* vacuum-separated HfO2 (112) slab containing 8 cation planes and constructed from the tetragonal structure (space group P42/nmc), indexed on a 3.6 × 3.6 × 5.2 Å cell, 1×2 cell, bare: LDA on r²SCAN+rVV10 geometries (remark: not checked against measurements) energy of the crystal that it was cut from relative to the bulk monoclinic (P21/c) phase 114.6 meV per cation
* a free-standing (101) film of 3 cation layers cut from tetragonal (P42/nmc) ZrO2, indexed on a 3.6 × 3.6 × 5.2 Å cell, with 4 × (O replaced by 2 F) on each face per 45 Å² cell: HSE06 on r²SCAN+rVV10 geometries (remark: not checked against measurements) energy of the crystal that it was cut from relative to the bulk monoclinic (P21/c) phase 95.3 meV per cation
* polar o-phase (Pca21) Hf0.5Zr0.5O2 (111) film with 2 layers of metal ions and vacuum on both sides, polar axis c, Hf and Zr in alternate planes, in-plane lattice relaxed, with areas as cut, bare, faces named by its polarization as cut: HSE06 on r²SCAN+rVV10 geometries (remark: not checked against measurements) energy of the crystal that it was cut from relative to the bulk monoclinic (P21/c) phase 66.5 meV per cation